- trigonal ordered PtSi0.5Ge1.5 in P3m1: PET-OMat-S (machine-learned potential) volume per atom 22.2 Å^3/atom
- FePdCu2 in P4mm, -2% uniaxial strain along [100]: r2SCAN meta-GGA volume per atom 12.6 Å^3/atom
- rhombohedral NbCr2C2 in R-3m: HSE06 hybrid DFT volume per atom 10.2 Å^3/atom
- monoclinic BaSrAg4S4 in C2/m: r2SCAN meta-GGA volume per atom 23.3 Å^3/atom